Calculated properties

Compound, Case, Functional, Remark, Result
decomposition of CO2* into CO* and O* over the Mo/Si-terminated (110) facet of MoSi2 in its tetragonal phase, -, harmonic transition-state theory on optB88-vdW//rev-vdW-DF2, the same calculation in rev-vdW-DF2 missed its lab check on barriers, "base-10 logarithm of the forward reaction rate constant in s⁻¹ at 200 °C 11.3; base-10 logarithm of the forward reaction rate constant in s⁻¹ at 300 °C 11.7; base-10 logarithm of the forward reaction rate constant in s⁻¹ at 400 °C 12.0; log10 of the reverse rate constant in s⁻¹ at 300 °C, per site at unit coverages -2.1; log10 of the reaction probability per incident gas molecule at 300 °C 0.0"
surface reaction cyclo[CCCH2CHCHCHCH2CH](ads) → cyclo[CCCH2CHCHCCH2CH](ads) + H(ads) on Rh(211), -, harmonic transition-state theory on rev-vdW-DF2, this method missed its lab check on barriers, "base-10 logarithm of the forward reaction rate constant in s⁻¹ at 200 °C 4.5; base-10 logarithm of the forward reaction rate constant in s⁻¹ at 300 °C 6.0; base-10 logarithm of the forward reaction rate constant in s⁻¹ at 400 °C 7.0; log10 of the reverse rate constant in s⁻¹ at 300 °C, per site at unit coverages 7.3"
decomposition of surface-bound H2O to surface-bound OH and hydrogen adatom on Ni(111), -, harmonic transition-state theory on rev-vdW-DF2, this method missed its lab check on barriers, "base-10 logarithm of the forward reaction rate constant in s⁻¹ at 200 °C 4.2; base-10 logarithm of the forward reaction rate constant in s⁻¹ at 300 °C 5.6; base-10 logarithm of the forward reaction rate constant in s⁻¹ at 400 °C 6.5; log10 of the reverse rate constant in s⁻¹ at 300 °C, per site at unit coverages 2.3; log10 of the reaction probability per incident gas molecule at 300 °C -5.7"
decomposition of adsorbed SiH3N(CH3)2 to adsorbed N(CH3)2 and adsorbed SiH3 on the Mo(321) surface, -, harmonic transition-state theory on optB88-vdW//rev-vdW-DF2, the same calculation in rev-vdW-DF2 missed its lab check on barriers; it probably has a faster way to split, "base-10 logarithm of the forward reaction rate constant in s⁻¹ at 200 °C 11.3; base-10 logarithm of the forward reaction rate constant in s⁻¹ at 300 °C 11.7; base-10 logarithm of the forward reaction rate constant in s⁻¹ at 400 °C 11.9; log10 of the reverse rate constant in s⁻¹ at 300 °C, per site at unit coverages 1.1; log10 of the reaction probability per incident gas molecule at 300 °C 0.0"
CHNH2* → NH2* + CH* on the Mo/N-terminated β-Mo2N(001) surface, -, harmonic transition-state theory on RPBE//rev-vdW-DF2, -, "base-10 logarithm of the forward reaction rate constant in s⁻¹ at 200 °C 9.1; base-10 logarithm of the forward reaction rate constant in s⁻¹ at 300 °C 9.9; base-10 logarithm of the forward reaction rate constant in s⁻¹ at 400 °C 10.4; log10 of the reverse rate constant in s⁻¹ at 300 °C, per site at unit coverages -1.6"
the reaction HCO* → CH* + O* on Ni/Si-terminated NiSi(010) (axes b < a < c), -, harmonic transition-state theory on r2SCAN+rVV10//rev-vdW-DF2, the same calculation in rev-vdW-DF2 missed its lab check on barriers, "base-10 logarithm of the forward reaction rate constant in s⁻¹ at 200 °C 1.9; base-10 logarithm of the forward reaction rate constant in s⁻¹ at 300 °C 3.9; base-10 logarithm of the forward reaction rate constant in s⁻¹ at 400 °C 5.3; log10 of the reverse rate constant in s⁻¹ at 300 °C, per site at unit coverages -6.9"
elementary step Ta(HI)(NH)I2(ad) → Ta(NH)I2(ad) + HI(ad) on ε-TaN(10-11) terminated by N atoms, -, harmonic transition-state theory on optB88-vdW//rev-vdW-DF2, "the same calculation in rev-vdW-DF2 missed its lab check on barriers; only an estimate, as no saddle converged", "base-10 logarithm of the forward reaction rate constant in s⁻¹ at 200 °C 11.8; base-10 logarithm of the forward reaction rate constant in s⁻¹ at 300 °C 11.9; base-10 logarithm of the forward reaction rate constant in s⁻¹ at 400 °C 12.0; log10 of the reverse rate constant in s⁻¹ at 300 °C, per site at unit coverages 3.1"
the reaction PtCl2(CO)* → PtCl(CO)* + Cl* on Si-terminated PtSi(011) (axes b < a < c), -, harmonic transition-state theory on RPBE//rev-vdW-DF2, the saddle is mainly another motion than the bond's breaking; further bonds break past the saddle, "base-10 logarithm of the forward reaction rate constant in s⁻¹ at 200 °C 11.3; base-10 logarithm of the forward reaction rate constant in s⁻¹ at 300 °C 11.5; base-10 logarithm of the forward reaction rate constant in s⁻¹ at 400 °C 11.6; log10 of the reverse rate constant in s⁻¹ at 300 °C, per site at unit coverages 0.3"
"Si2H6(ad) + Br(ad) → SiH3SiH2(ad) + HBr(ad) on TiSi2(021) (C49 phase, Si termination, a < c < b)", -, harmonic transition-state theory on rev-vdW-DF2, "this method missed its lab check on barriers; probably too high; only an estimate, as no saddle converged", "log10 k_fwd (s⁻¹ per site, unit coverages) at 200 °C 7.1; log10 k_fwd (s⁻¹ per site, unit coverages) at 300 °C 8.1; log10 k_fwd (s⁻¹ per site, unit coverages) at 400 °C 8.8; log10 of the reverse rate constant in s⁻¹ at 300 °C, per site at unit coverages 13.1"
Ni(CH2CHCH2)2* + H* → Ni(CH2CHCH2)* + CH3CHCH2* on Si-terminated NiSi2(111), -, harmonic transition-state theory on rev-vdW-DF2, "this method missed its lab check on barriers; the saddle is only one stage's, and another may be higher; DFT didn't follow the whole path", "log10 k_fwd (s⁻¹ per site, unit coverages) at 200 °C 6.2; log10 k_fwd (s⁻¹ per site, unit coverages) at 300 °C 7.5; log10 k_fwd (s⁻¹ per site, unit coverages) at 400 °C 8.5; log10 of the reverse rate constant in s⁻¹ at 300 °C, per site at unit coverages 2.3"
the reaction Ti(NH3)Cl* → Ti(NH3)* + Cl* on N/Ti-terminated TiN(100), -, harmonic transition-state theory on optB88-vdW//rev-vdW-DF2, the same calculation in rev-vdW-DF2 missed its lab check on barriers, base-10 logarithm of the forward reaction rate constant in s⁻¹ at 200 °C 1.3; base-10 logarithm of the forward reaction rate constant in s⁻¹ at 300 °C 3.5; base-10 logarithm of the forward reaction rate constant in s⁻¹ at 400 °C 5.1
reaction Pt(acac)* → Pt(CH3C(O)CHC(CH2)O)* + H* on Pt(111), acac: acetylacetonate, harmonic transition-state theory on optB88-vdW//rev-vdW-DF2, the same calculation in rev-vdW-DF2 missed its lab check on barriers, "base-10 logarithm of the forward reaction rate constant in s⁻¹ at 200 °C 3.1; base-10 logarithm of the forward reaction rate constant in s⁻¹ at 300 °C 4.6; base-10 logarithm of the forward reaction rate constant in s⁻¹ at 400 °C 5.6; log10 of the reverse rate constant in s⁻¹ at 300 °C, per site at unit coverages 4.2"